Simulation summary

[r²SCAN] amorphous InGaZnO_x (In/Ga/Zn molar ratio 1/3/6), O atom (bonded to 1 Ga and 3 Zn; 3.62 Å from the defect) at an O vacancy holding one H (charge -1; as H on metal; the missing O was bonded to 1 In, 1 Ga and 2 Zn; nearest metals Zn at 1.6 Å, Zn at 1.8 Å, Ga at 2.2 Å, In at 2.3 Å and Zn at 2.6 Å) (remark: not checked against measurements; a learned potential made the glass; it may ionize in a larger cell; metals trap two of the electrons, and in HSE06 such forms are almost never as stable as charge +1; without the cell's charged background, about 0.2 eV higher per unit of positive charge; with the core hole its sign may differ): initial-state O 1s binding-energy shift (relative to its element's mean in the defect-free film) = 0.48 eV, initial-state O 1s binding-energy shift (relative to the same atom without the defect) = -0.08 eV
[r²SCAN] amorphous InGaZnO_x (In/Ga/Zn molar ratio 5/1/6), O atom (bonded to 2 In and 2 Zn; 2.96 Å from the defect) at interstitial H (charge -1; as a hydroxyl; nearest metals Zn at 2.4 Å, Zn at 2.4 Å, Zn at 2.4 Å, Ga at 2.6 Å and In at 2.7 Å) (remark: not checked against measurements; a learned potential made the glass; it may ionize in a larger cell; metals trap two of the electrons, and in HSE06 such forms are almost never as stable as charge +1; includes a lasting rearrangement of the glass; without the cell's charged background, about 0.2 eV higher per unit of positive charge; with the core hole its sign may differ): initial-state O 1s binding-energy shift (relative to its element's mean in the defect-free film) = 0.04 eV, initial-state O 1s binding-energy shift (relative to the same atom without the defect) = 0.00 eV